Calculated properties

At the r²SCAN+D3(BJ)-ATM level, a sheet of CdTeMoO6 (P-421m) (2 layers) shows a hole eff. mass (directional harmonic avg.) of 3.890 m₀.

At the DFT (PBE) level, monoclinic SiGe2S6 (No. 5) (remark: doubtful) shows a hole eff. mass (directional harmonic avg.) of 0.989 m₀.

According to DFT (r2SCAN), orthorhombic MgSnSiO5 (No. 38) (remark: doubtful) has a hole eff. mass (directional harmonic avg.) of 2.703 m₀.

According to DFT (r2SCAN), rhombohedral Na2NbSbO6 (No. 146) (remark: doubtful) has a hole eff. mass (directional harmonic avg.) of 4.149 m₀.

According to r²SCAN+D3(BJ), an isolated sheet of monoclinic ordered MoS1.5Te0.5 (No. 8) (1 layer thick) has a hole eff. mass (directional harmonic avg.) of 3.484 m₀.

According to optB86b-vdW, orthorhombic Pb3ZrHf2O9 (No. 38) has a hole eff. mass (directional harmonic avg.) of 0.586 m₀.

According to DFT (r2SCAN), rhombohedral ordered Mg0.5Zn0.5SiO3 (No. 146) (remark: doubtful) has a hole eff. mass (directional harmonic avg.) of 2.133 m₀.

At the DFT (r2SCAN) level, monoclinic MgCd2S3 (No. 8) shows a hole eff. mass (directional harmonic avg.) of 0.523 m₀.